First-principles data

With r2SCAN meta-GGA, we obtain for RuCo<sub>2</sub>Hf<sub>3</sub>B<sub>3</sub> [Amm2] (remark: doubtful: it includes the strain energy of another functional's geometry) a ΔH<sub>f</sub> of -0.70 eV atom⁻¹.
With DFT (PBEsol), we obtain for Au substituting for Ni (next to 8 Ni and 4 Pt) in FePtNi6 [P4/mmm] (16.7% Au) an a-axis lattice constant of 3.723 Å, a lattice parameter c of 6.926 Å, a mean distance between the dopant and its 12 nearest neighbours of 2.649 Å and a volumetric strain based on volume per atom of 7.782 %.
Calculations on a neutral H interstitial defect (H<sub>i</sub>) in Al<sub>2</sub>PAs [Pmn2<sub>1</sub>] (32-atom supercell) with HSE03 (remark: doubtful) yield a total spin magnetic moment of the cell of 0.250 μ_B and a highest spin magnetic moment among all atomic sites of 0.010 μ_B.
With rev-vdW-DF2, we obtain for Sc incorporated on the Ti sublattice (Sc<sub>Ti</sub>) in PtTiSe<sub>4</sub> [P-3m1] (1-in-4 replacement) (remark: doubtful: it includes the strain energy of another functional's geometry) a substitutional energy of -1.05 eV.
With DFT (PBEsol), we obtain for P incorporated on the Si sublattice (P<sub>Si</sub>) in PbSiGe<sub>2</sub> [Pmm2] (12.5% P doping) an a-axis lattice constant of 4.171 Å, a lattice parameter b of 4.192 Å, a lattice parameter c of 5.981 Å, a mean distance between the dopant and its 4 nearest neighbours of 2.572 Å and a volumetric strain based on volume per atom of 0.472 %.
Calculations on Pb<sub>2</sub>Sn<sub>2</sub>SSe<sub>2</sub>Te [Pmmm] with HSE06 hybrid DFT (remark: doubtful: it includes the strain energy of another functional's geometry) yield an energy of mixing ΔE<sub>mix</sub> (reference states: Pb<sub>4</sub>SSe<sub>2</sub>Te and Sn<sub>4</sub>SSe<sub>2</sub>Te, both in space group Pmmm) of 6.249 meV per atom.
With PET-OMat-S+D3(BJ) (machine-learned potential), we obtain for Li<sub>4</sub>PH [I4<sub>1</sub>/a] a mean atomic volume of 13.2 Å³ per atom.
With r2SCAN+D3(BJ), we obtain for W<sub>3</sub>NbSe<sub>3</sub>S<sub>5</sub> [Pm] a density of states N(E) averaged over approximately E<sub>F</sub> ± 0.4 eV of 0.356 states/eV per atom.
With SCAN, we obtain for InGaNAs [R3m] a density of states N(E) averaged over approximately E<sub>F</sub> ± 0.4 eV of 0.253 states/eV per atom.
With DFT (PBEsol), we obtain for a neutral Ti antisite on the Hf site (Ti<sub>Hf</sub>) in HfTi<sub>3</sub>CN<sub>3</sub> [P4/mmm] (32-atom supercell) a density of states N(E) averaged over approximately E<sub>F</sub> ± 0.4 eV of 0.386 states/eV per atom.
With DFT (PBEsol), we obtain for Bi incorporated on the Sn sublattice (Bi<sub>Sn</sub>) in SnMoSi [P3<sub>2</sub>12] (1-in-9 replacement) an a-axis lattice constant of 4.927 Å, a lattice parameter c of 7.015 Å, a mean distance between the dopant and its 10 nearest neighbours of 2.874 Å and a volumetric strain based on volume per atom of 1.448 %.
With DFT (PBEsol), we obtain for the (001) surface of AlSc<sub>2</sub>N<sub>3</sub> [Immm] (18.3 Å thin film) a CBM depth below vacuum of 2.80 eV.
Calculations on MoSeTe [Cm] with r2SCAN meta-GGA (remark: doubtful) yield a m<sub>e</sub>* of 0.62 m_e.
Calculations on Ga incorporated on the Sn sublattice (Ga<sub>Sn</sub>) in 2H-SnS<sub>2</sub> [P-3m1] (1-in-9 replacement) with DFT (PBE) yield a calculated maximum gap around the Fermi energy of 0.951 eV and a calculated occupied-unoccupied gap of 0.000 eV. When undoped SnS2 (hexagonal, P-3m1) is measured, the band gap is 2.3 eV.
Calculations on Sb incorporated on the Sn sublattice (Sb<sub>Sn</sub>) in shandite-type SnInCo<sub>3</sub>S<sub>2</sub> (1-in-4 replacement) with DFT (PBEsol) (remark: doubtful: the moment doesn't fit the electron count, so bands are partly filled on this k-mesh) yield a total spin magnetic moment of the cell of 0.786 μ_B and a highest spin magnetic moment among all atomic sites of 0.079 μ_B.
With r2SCAN meta-GGA, we obtain for the (11-20) surface of In2AlAs3 [P3m1] (8.5 Å film) a CBM depth below vacuum of 3.92 eV.